amorphous SiO2 surface bearing 1.4 free OH groups per square nanometer, etch step (*O)Si(OH)3 + H2O(g) → *OH + Si(OH)4(g) (H2O breaking the last Si-O back bond; once the site has reacted with 2 H2O), reacting Si initially has O nearest neighbors at 1.62, 1.63, 1.63 and 1.64 Å and loses its bond to the one at 1.64 Å, 1.45 nm² cell | transition-state theory on HSE06-D3(BJ)//r2SCAN+rVV10 (remark: r2SCAN+rVV10 missed its lab check on barriers; a higher saddle may lie on the way; one patch of a glass that a learned potential made; one site of one small amorphous model; the barrier may be largely the molecule's release from another site; the products lie above the transition state; the surface is metastable, as it has a lower form) | log10 of the rate of crossing the barrier in s⁻¹ (from the gas at 1 Torr, per free site, 250 °C) -6.2 | log10 of the rate of crossing the barrier in s⁻¹ (from the gas at 1 Torr, per free site, 600 °C) -3.0 | log10 of the rate constant of crossing the barrier in s⁻¹ (from the adsorbed state, 25 °C) -19.7 | log10 of the rate constant of crossing the barrier in s⁻¹ (from the adsorbed state, 250 °C) -5.5 | log10 of the rate constant of crossing the barrier in s⁻¹ (from the adsorbed state, 600 °C) 2.1
octafluorocyclobutane adsorbed on bare GaN(10-10), adsorbed without dissociation, 1.01/nm² | ωB97M-V//r2SCAN+rVV10 (remark: not checked against measurements) | adsorption energy (negative if bound) -0.58 eV
Zn segregated at the Σ3 (111)[1-10] symmetric tilt grain boundary in fcc Ir, substituting for Ir on the boundary plane, one solute atom per 0.77 nm² | r²SCAN (remark: this method missed its lab check) | segregation energy from a substitutional site in bulk Ir (negative if bound) -0.20 eV
pristine TiN (100) facet, C atom (bonded to 3 H and B) of intact adsorbed BMe3, adsorbed at a surface density of 0.86 × 10¹⁴ per cm² | RPBE ΔSCF on r2SCAN+rVV10 geometries (remark: not checked against measurements; the hole is probably overscreened in this small cell) | core-level C 1s binding-energy shift (relative to C bonded to 3 H and B in gaseous BMe3, after adding the adsorbate-free surface's work function) -2.57 eV
gaseous TiF3(NMe2), name: (dimethylamido)trifluorotitanium | G0W0@ωB97X-D3(BJ)//ωB97X-D3(BJ) (remark: not checked against measurements) | binding energy of occupied level 13 (counted from the highest, with levels of like energy grouped) 16.7 eV | binding energy of occupied level 14 (counted from the highest, with levels of like energy grouped) 20.8 eV | binding energy of occupied level 15 (counted from the highest, with levels of like energy grouped) 23.8 eV | binding energy of occupied level 16 (counted from the highest, with levels of like energy grouped) 28.2 eV | binding energy of occupied level 17 (counted from the highest, with levels of like energy grouped) 35.5 eV
HfF4(100) slab, ligand transfer F* + TiCl4 → Cl* + TiFCl3, which hands Cl to a top Hf atom (originally bonded to 6 F; already with 2 Cl in place of as many F), 1.52 nm^2 surface supercell | r2SCAN+rVV10 (remark: this method missed its lab check on barriers; a higher saddle may lie on the way; other bonds change too; the barrier may be largely the molecule's release from another site; the saddle may be that of another motion) | activation barrier (from the adsorbed state) 0.70 eV | transition-state energy (relative to the separated reactants) -0.28 eV | reverse barrier (from the adsorbed products) 0.26 eV | overall barrier (largest rise from any state to a later one, desorption included) 1.58 eV
amorphous In-Ga-Zn-O (In:Ga:Zn = 1:1:4), O atom (bonded to 2 Ga and 1 Zn; 2.91 Å from the defect) at an O vacancy holding one H (charge +1; as H on metal; the missing O was bonded to 1 Ga and 2 Zn; nearest metals Ga at 1.8 Å, Zn at 2.1 Å, Zn at 2.8 Å, Zn at 3.2 Å and Zn at 3.3 Å) | r²SCAN (remark: not checked against measurements; a learned potential made the glass; without the cell's charged background, about 0.2 eV higher per unit of positive charge; with the core hole its sign may differ) | initial-state O 1s binding-energy shift (relative to its element's mean in the defect-free film) 0.48 eV | initial-state O 1s binding-energy shift (relative to the same atom without the defect) 0.20 eV
gaseous SOF4, name: thionyl tetrafluoride | G0W0@ωB97X-D3(BJ)//ωB97X-D3(BJ) (remark: not checked against measurements) | binding energy of occupied level 9 (counted from the highest, with levels of like energy grouped) 20.3 eV | binding energy of occupied level 10 (counted from the highest, with levels of like energy grouped) 21.9 eV | binding energy of occupied level 11 (counted from the highest, with levels of like energy grouped) 22.4 eV | binding energy of occupied level 12 (counted from the highest, with levels of like energy grouped) 25.6 eV | binding energy of occupied level 13 (counted from the highest, with levels of like energy grouped) 34.5 eV | binding energy of occupied level 14 (counted from the highest, with levels of like energy grouped) 38.4 eV
slab model of the monoclinic HfO2 (001) surface (P21/c, free-standing, 6 cation layers), (2×1) surface supercell, unpassivated, 2 Sm_Hf + 1 V_O per 53 Å², dopants in the top cation layer | r2SCAN+rVV10 (remark: not checked against measurements; includes a lasting rearrangement of the host) | solution energy (taking up bixbyite Sm2O3 and giving off monoclinic HfO2) -0.539 eV per Sm | change on doping in the vacuum-level step (face near the dopants minus far face) -1.39 eV
clean gold (111) surface, ordered monolayer of the sulfonic acid C8H18O3S (R-SO3H → RSO3* + ½ H2, R = octyl), coverage 3.43 molecules nm⁻², 1 per surface cell | rev-vdW-DF2 (remark: without the herringbone reconstruction) | number of gauche bonds in the tails 0 per cell | mean number of bonds to the surface 2 per molecule | mean bond length from the molecule's O to the surface's Au 2.29 Å
amorphous Si2N2O surface bearing 1.7 NH2 groups, 3.4 OH groups and 3.4 NH groups per square nanometer, etch step (*O)2Si(OH)2 + H2O(g) → (*O)Si(OH)3 + *OH (H2O breaking the Si-O back bond; once the site has reacted with 1 H2O), reacting Si initially has O nearest neighbors at 1.60, 1.63, 1.63 and 1.63 Å and loses its bond to the one at 1.60 Å, 1.18 nm² cell | HSE06-D3(BJ)//r2SCAN+rVV10 (remark: not checked against measurements; its edge-sharing tetrahedra may be unusually reactive; one patch of a glass that a learned potential made; one site of one small amorphous model; the surface is metastable, as it has a lower form) | reaction energy (from the separated reactants to the product) -0.65 eV
amorphous In-Ga-Zn-O (In:Ga:Zn = 1:3:6), O atom (bonded to 2 Ga and 2 Zn; 3.91 Å from the defect) at an O vacancy (charge 0; the missing O was bonded to 2 Ga and 1 Zn; nearest metals Ga at 1.0 Å, Ga at 2.0 Å, Zn at 2.4 Å, Zn at 3.1 Å and Zn at 3.6 Å) | r²SCAN (remark: not checked against measurements; a learned potential made the glass; with the core hole its sign may differ) | initial-state O 1s binding-energy shift (relative to its element's mean in the defect-free film) 1.16 eV | initial-state O 1s binding-energy shift (relative to the same atom without the defect) 0.04 eV
MgO, vacancy–F defect pair (VMg–FO), charge +1, spin 1, about Cs symmetry, nucleus: O with 5 Mg at 2.04 to 2.08 Å, 3.04 Å from the atom with the most spin, mean of 2 alike | DD-PBE0 on HSE06 geometries (remark: HSE06, which gave the structure, may spread the hole too far) | isotropic ¹⁷O hyperfine coupling a -5.99 MHz | axial ¹⁷O hyperfine coupling b (A∥ = a + 2b) -5.95 MHz | quadrupole coupling eQVzz/h of ¹⁷O -0.86 MHz | net spin on the atom (in its Voronoi cell) 0.076 electrons
MoSi2 (space group I4/mmm), Mg diffusion via vacancies, occupying the Si lattice site, associated with a missing Si atom | optB86b-vdW on r2SCAN geometries (remark: not checked against measurements; activation energies built on it missed their lab check) | migration barrier (within the (001) plane) 0.67 eV | upper bound on the migration barrier (in all three dimensions) 1.89 eV | top of the highest hop in which the guest moves (above the lowest guest-vacancy pair) 0.33 eV
reaction 3 TiSi(s) + SiH3CH3(g) → 2 TiSi2(s) + TiC(s) + 3 H2(g) | RPBE//rev-vdW-DF2 (remark: not checked against measurements) | electronic reaction energy 0.69 eV | reaction free energy with each gas at 1 bar (200 °C) -0.61 eV | reaction free energy with each gas at 1 bar (300 °C) -0.81 eV | reaction free energy with each gas at 1 bar (400 °C) -1.02 eV
ZnO, Na–In defect pair (NaZn–InZn), Cs geometry, charge q = 0 | PBEsol at r2SCAN's lattice | mean distance from Na to 4 O neighbours (for the defect's Na) 2.182 Å
interstitial Ni in amorphous MgAl2O4, q = 0, ensemble mean over amorphous models, lowest-energy site in each | r2SCAN+rVV10 on r2SCAN geometries (remark: not checked against measurements; a learned potential made the glass) | solution energy (against bulk Ni) 2.37 eV | solution energy (against a free Ni atom) -2.47 eV
ionizing electron–TiF4(CO) collision in the gas phase that yields the TiF4 cation, a neutral CO fragment and 2 free electrons | CCSD(T)//ωB97X-D3(BJ) (remark: not checked against measurements) | thermochemical threshold energy at 0 K 14.61 eV
adsorbate-free m-HfO2(-111), ligand transfer O* + WOF4 → O-WOF3* + F*, which hands F to a top Hf atom (originally bonded to 6 O), 1.31 nm^2 surface supercell | r2SCAN+rVV10 | zero-point correction to the adsorption energy before reaction 0.04 eV | zero-point correction to the reaction energy (from the separated reactants to the product) 0.05 eV
an extra W atom in amorphous SiOₓ with x = 1.5, charge 0, mean over cells' lowest sites | r²SCAN (remark: not checked against measurements; the glass is a bond-switching model) | solution energy (against bulk W) 4.25 eV | solution energy (against a free W atom) -3.67 eV
amorphous In-Ga-Zn oxide (In:Ga:Zn = 5:1:6), Zn atom (bonded to 4 O; 4.00 Å from the defect) at an O vacancy (charge 0; the missing O was bonded to 4 Zn; nearest metals Zn at 1.5 Å, Zn at 1.6 Å, Zn at 1.7 Å, Zn at 2.9 Å and Zn at 3.2 Å) | LAK on r2SCAN geometries (remark: such values missed their lab check; a learned potential made the glass; the sign means little, as η is near 1) | quadrupole coupling C_Q of ⁶⁷Zn 22.0 MHz
elementary step Ru(CO)4* → Ru(CO)3* + CO* on Ru(0001) at an O precoverage of 7.9 nm⁻², cell cross-section 1.02 nm^2 | rev-vdW-DF2 (remark: this method missed its lab check on clean surfaces' barriers; a ligand is bound by another atom than usual) | activation barrier from the adsorbed reactant 0.18 eV
pristine NiAl (110) facet, C atom (bonded to 2 C and O) of intact adsorbed phenol, adsorbed at a surface density of 1.08 × 10¹⁴ per cm² | r2SCAN+rVV10 | bond length C-C 1.39 Å | bond length C-O 1.40 Å | height above the adsorbate-free surface's top heavy atom 2.9 Å
hydrogenated amorphous carbon (a-C:H) with 36% H (modelled as C96H54), reaction C-C + HBr → C-Br + H-C of one molecule with one C-C bond, at one 1.58 Å bond picked as typical, with the attacked C bonded to 2 H and 2 C, and the leaving C to 1 H and 3 C at angles of 101°, 106° and 113° to the bond | r2SCAN+rVV10 (remark: not checked against measurements; the glass is a bond-switching model) | energy of the molecule beside the bond before it reacts (relative to the free gas and the empty glass) 0.77 eV